Simulation summary

At the rev-vdW-DF2 level, the band of the antisymmetric Si-H stretch of SiH2 bonded to two Si (one mode per cell) at the reacting site after the step SiH2(g) → SiH2* (at the two atoms of one dimer (bare Si and bare Si)) on silicon (001) (clean, 2x1 reconstruction) (cell area 2.4 nm²) (remark: not checked against measurements; the product may have lower forms) shows a per-cell infrared absorption intensity for light polarized normal to the surface of 0.0 km/mol. At the DFT-PBEsol level, the band of the torsion of OH bonded to Si (2 modes per cell) at the reacting site before the step O-H* + O-MoCl4* → (O)2MoCl3* + HCl (earlier: MoCl5 binds at O-H and loses Cl as HCl) on amorphous SiO2 surface carrying 4.1 × 10¹⁴ OH/cm² (cell area 1.5 nm²) (remark: not checked against measurements; one small patch, and a learned potential made the glass) shows a per-cell infrared absorption intensity for light polarized normal to the surface of 20 km/mol.